Calculated properties

Calculations on PuCoAl in Amm2 with r²SCAN yield an Al 3p orbital occupancy per atom of 1.9 and a centroid of the occupied Al 3p PDOS (EF = 0) of -2.70 eV.
With r²SCAN, we obtain for Ni3Ir in P63/mmc, hexagonal a ⟨ε2^inter⟩ (800–2500 nm) of 53.
With r²SCAN, we obtain for MnCo5 in Cmmm, orthorhombic a Bader partial charge averaged over Mn sites of 0.50 e and a Bader partial charge averaged over Co sites of -0.10 e.
Calculations on ZnGeN2 in P21/c with HSE yield a theoretical min. direct gap of 3.03 eV and a theoretical E_gap with SO coupling of 3.03 eV. In the lab, ZnGeN2 (Pna21) shows a band gap of 3.4 eV (direct) and a band gap of 3.3 eV (approximate value).
Calculations on Ag6ZnGa5 in C2/m, monoclinic with r²SCAN yield a Re εr at 633 nm wavelength of -26 and an ε″(633 nm) of 18.
Calculations on CsRbLiI3 in Cmcm, orthorhombic with r2SCAN+rVV10 yield a me* along b of 0.34 m_e, an electron mass parallel to the a-axis of 0.35 m_e and a me*[001] of 0.35 m_e.
Calculations on Ca3PbTi4O12 in Pm with r²SCAN yield a Bader partial charge averaged over Ca sites of 1.62 e, a Bader partial charge averaged over Pb sites of 1.42 e, a Bader partial charge averaged over Ti sites of 2.33 e and a Bader partial charge averaged over O sites of -1.30 e.
Calculations on Mg3Pt12Bi in P4/mmm, tetragonal with r²SCAN yield a Bader partial charge averaged over Mg sites of 1.66 e, a Bader partial charge averaged over Pt sites of -0.50 e and a Bader partial charge averaged over Bi sites of 1.06 e.
With r²SCAN, we obtain for CaMgAg in C2/m, monoclinic a Re εr at 633 nm wavelength of -15 and an ε″(633 nm) of 8.8.
Calculations on Y2SnGe in P21/m with r²SCAN (remark: metallic, and in good metals electrons carry most of the heat) yield a Pugh ratio (K/G) of 1.59, a longitudinal speed of sound of 4.79 km/s, a transverse sound velocity of 2.80 km/s, an average elastic wave velocity vm of 3.11 km/s, a θD of 316 K and a minimum lattice thermal conductivity of 0.67 W/(m K).
With r²SCAN, we obtain for MnAu6Zn in C2/m an unsigned on-site spin magnetic moment (Mn, w/ SOC) of 4.30 Bohr magnetons.
Calculations on Cs2PdI3Br in Amm2, orthorhombic with r2SCAN+rVV10 yield a Bader volume averaged over Cs sites of 39.1 Å3, a Bader volume averaged over Pd sites of 26.6 Å3, a Bader volume averaged over I sites of 50.4 Å3 and a Bader volume averaged over Br sites of 39.2 Å3.
With r²SCAN, we obtain for Ni2RuS4 in Imma a ρ × λ (worst axis) of 28.1 ×10⁻¹⁶ Ω m² and a charge-current spin polarization Pj of -11 %.
With r²SCAN, we obtain for Pd3Pt2Cu4 in C2/m, monoclinic a Re εr at 633 nm wavelength of -12 and an ε″(633 nm) of 21.
With r²SCAN, we obtain for ScAuGa in Pnma a formation energy per atom of -0.80 eV per atom.
Calculations on 2H-BaCoO3 in P63/mmc with r2SCAN+U yield a Bader partial charge averaged over Ba sites of 1.65 e, a Bader partial charge averaged over Co sites of 1.60 e and a Bader partial charge averaged over O sites of -1.08 e.